We ran DFT (r2SCAN) on monoclinic KNaSi2O5 (P21/c) and found that its highest polar longitudinal frequency is 1163 cm-1.
When monoclinic MgZrSe3 (P21/m) (600 K) is calculated with r2SCAN+rVV10, the lattice thermal conductivity is 1.3 W/(m K), the isotopically pure lattice thermal conductivity is 1.3 W/(m K), the lattice thermal conductivity in 100 nm grains is 1.1 W/(m K), the lattice thermal diffusivity is 0.76 mm²/s, the isochoric heat capacity is 1.70 MJ/(m³ K) and the heat capacity weighted anharmonic linewidth percent of frequency is 6.1.